First-principles data

When the In₀.₈₁₂₅Ga₀.₁₈₇₅As₀.₃₁₂₅P₀.₆₈₇₅/In₀.₈₇₅Ga₀.₁₂₅As₀.₅P₀.₅ heterojunction on a (001) InP substrate is calculated with HSE06+SOC, the conduction band offset (In₀.₈₇₅Ga₀.₁₂₅As₀.₅P₀.₅ relative to In₀.₈₁₂₅Ga₀.₁₈₇₅As₀.₃₁₂₅P₀.₆₈₇₅) is -0.113 eV, the valence band offset (In₀.₈₁₂₅Ga₀.₁₈₇₅As₀.₃₁₂₅P₀.₆₈₇₅ relative to In₀.₈₇₅Ga₀.₁₂₅As₀.₅P₀.₅) is -0.113 eV, the calculated bandgap of In₀.₈₁₂₅Ga₀.₁₈₇₅As₀.₃₁₂₅P₀.₆₈₇₅ is 1.10 eV and the calculated bandgap of In₀.₈₇₅Ga₀.₁₂₅As₀.₅P₀.₅ is 0.872 eV.
We ran r2SCAN+rVV10 on a film of tetragonal HgCdTe₂(001) [zincblende (100)] on trirutile MgSb₂O₆(001), coincidence cell 2 and found that its work of separation W_sep is 0.607 J/m2, its minimum interfacial distance is 2.48 Å and its interface dipole (ID) is -1.53 eV.
When a film of tetragonal Mo₅Si₃(101) on hexagonal Ru(0001) is calculated with r2SCAN+rVV10, the work of separation W_sep is 5.13 J/m2, the minimum interfacial distance is 2.45 Å and the work function of Mo₅Si₃ minus that of Ru is -0.535 eV.
When a film of tetragonal Ti₄O₅(001) on cubic BaSnO₃(100) is calculated with r2SCAN+rVV10, the minimum interfacial distance is 2.03 Å and the interface dipole (ID) is -1.22 eV.
When the ZnS₁₋ₓTeₓ (x = 0.4375)/GaAs heterojunction on a (110) GaAs substrate is calculated with HSE06+SOC, the valence band offset (ZnS₀.₅₆₂₅Te₀.₄₃₇₅ relative to GaAs) is -0.522 eV, the calculated bandgap of ZnS₀.₅₆₂₅Te₀.₄₃₇₅ is 2.20 eV and the calculated bandgap of GaAs is 1.30 eV.
When the orthorhombic Sb₂S₃(100)/cubic PrN(100) heterointerface is calculated with r2SCAN+rVV10 with HSE06 band edges (remark: 4f levels left out), the valence band offset (Sb₂S₃ relative to PrN) is -1.45 eV and the conduction band offset (Sb₂S₃ relative to PrN) is -0.0813 eV.
We ran r2SCAN+rVV10 on P63mc ZnO(0001)B on P-3m1 HfSe2(0001), fit 2 and found that its work of separation W_sep is 0.627 J/m2 and its minimum interfacial distance is 2.39 Å.
We ran r2SCAN+rVV10 on a film of hexagonal Re(0001) on tetragonal CuGaS₂(103) and found that its minimum interfacial distance is 2.38 Å and its interface dipole (ID) is -0.112 eV.
When orthorhombic SrSn(111)/monoclinic SrAl₄O₇(110) is calculated with r2SCAN+rVV10 with HSE06 band edges (remark: this method failed a lab check: a barrier's change between two metals on one substrate), the Ec − EF at the interface is 1.39 eV and the EF − Ev at the interface is 4.20 eV.
We ran r2SCAN+rVV10 with HSE06 band edges on the cubic K₂Se(111)/trigonal SiO₂(101̄0) heterointerface and found that its valence band offset (K₂Se relative to SiO₂) is 2.83 eV and its conduction band offset (K₂Se relative to SiO₂) is -2.07 eV.
We ran r2SCAN+rVV10 on a film of cubic CdS(110) on rhombohedral BaTiO₃(112̄0) and found that its work of separation W_sep is 1.15 J/m2, its minimum interfacial distance is 2.54 Å and its interface dipole (ID) is 1.00 eV.
When a film of rhombohedral PdCoO₂(0001) on rhombohedral ScCl₃(0001), coincidence cell 2 is calculated with r2SCAN+rVV10, the minimum interfacial distance is 2.30 Å and the interface dipole (ID) is -0.0774 eV.
We ran DFT-r2SCAN on AlO₆Sc₃ (space group R3) and found that its crystal density is 3.97 g/cm3, its formation energy with respect to competing phases is 69 meV/atom and its cohesive energy of the solid is 6.92 eV/atom.
We ran r2SCAN+rVV10 on a film of cubic Sc₂O₃(110) on cubic BAs(110) and found that its work of separation W_sep is 1.76 J/m2, its minimum interfacial distance is 1.48 Å and its interface dipole (ID) is -3.53 eV.
We ran r2SCAN+rVV10 on a film of orthorhombic PdSi(011) on orthorhombic InVO₄(011) and found that its minimum interfacial distance is 1.63 Å and its interface dipole (ID) is -1.17 eV.
When Fm-3m Au(111) on Pm-3m Ti3AlC(100), fit 3 is calculated with r2SCAN+rVV10, the work of separation W_sep is 3.13 J/m2, the minimum interfacial distance is 2.52 Å and the work function of Au minus that of Ti₃AlC is 1.48 eV.
When a film of hexagonal Ti₂AlC(0001) on hexagonal CaAgP(101̄0) is calculated with r2SCAN+rVV10 (remark: this method failed a lab check: work of separation), the work of separation W_sep is 3.32 J/m2.
When ML MoTe₂/Re(101̄0) is calculated with r2SCAN+rVV10, the unrelaxed W_sep is 1.60 J/m2, the monolayer–substrate separation is 2.33 Å, the contact work function is 4.81 eV and the change in vacuum level upon adsorption of the 2D material is -0.466 eV.
When CdBr₂/SnS bilayer is calculated with HSE06 with r2SCAN's spin-orbit shift, the calculated bandgap of SnS is 2.13 eV and the calculated bandgap of CdBr₂ is 4.38 eV.
We ran HSE06+SOC on AlP/GaAs on GaAs(001) and found that its conduction band offset (GaAs relative to AlP) is 0.337 eV, its valence band offset (AlP relative to GaAs) is -0.919 eV, its calculated bandgap of AlP is 1.89 eV and its calculated bandgap of GaAs is 1.30 eV.
We ran r2SCAN+rVV10 on YOF(0001) covered by Sb(0001) (remark: this method failed a lab check: a work of adhesion's change between two substrates) and found that its work of separation W_sep is 0.240 J/m2, its work of adhesion Wad (at most 2γ_metal) is 0.235 J/m2 and its equilibrium contact angle is 103 deg.
We ran r2SCAN+rVV10 on a film of chalcopyrite CuAlTe₂(110) on cuprite Cu₂O(110) and found that its minimum interfacial distance is 1.79 Å.
When AlBaGe (space group P6̄m2) is calculated with DFT-r2SCAN, the energy liberated by reaction with solid Al is 0.11 eV per Al atom and the first-step mass gain due to Al uptake is 22.8 %.
We ran r2SCAN+rVV10 with HSE06 band edges on ML WSe₂/Co(101̄0) (remark: this method failed a lab check: a barrier's change between two contacts, against spectra) and found that its Ec − EF at the interface is 0.714 eV and its EF − Ev at the interface is 1.04 eV.